Simulation summary

Within r2SCAN, RbNi12CuZn9Sb2 (space group P4/mmm) is found to have a highest vibration at Γ, without the longitudinal shift of 271 cm⁻¹.

NaRhSi (space group P4/nmm, tetragonal) was studied in r2SCAN, where its highest vibration at Γ, without the longitudinal shift equals 350 cm⁻¹.

MgZrAs₂ (space group P6₃mc, hexagonal) was studied in r2SCAN, where its highest vibration at Γ, without the longitudinal shift equals 286 cm⁻¹.

Within r2SCAN, Zr₅Al₆C₉ (space group R-3m, rhombohedral) is found to have a highest vibration at Γ, without the longitudinal shift of 790 cm⁻¹.